Calculated properties

Within transition-state theory with Eckart tunneling on ωB97M-V//ωB97X-D3(BJ), the gas-phase oxidative addition CoCp(CO) + CH4 → CoH(CH3)Cp(CO) (remark: this method missed its lab check on rates; needs a change of spin, so may be far slower; may be far slower at low pressure) is found to have a log10 of the singlet-channel reaction efficiency k/k$_{coll}$ at 100 °C in the high-pressure limit of -17.4, a log10 of the singlet-channel reaction efficiency k/k$_{coll}$ at 200 °C in the high-pressure limit of -14.7, a log10 of the singlet-channel reaction efficiency k/k$_{coll}$ at 300 °C in the high-pressure limit of -12.9 and a log10 of the singlet-channel reaction efficiency k/k$_{coll}$ at 400 °C in the high-pressure limit of -11.7.

a free-standing (001) film of 6 cation layers cut from polar orthorhombic (Pca21) Hf0.5Zr0.5O2 (polar axis c, Hf and Zr in alternate planes, bare, faces named by its polarization as cut) was studied in r2SCAN+rVV10 (remark: not checked against measurements), where its relative energy of the parent bulk polymorph, referenced to bulk monoclinic P21/c equals 39.3 meV per cation.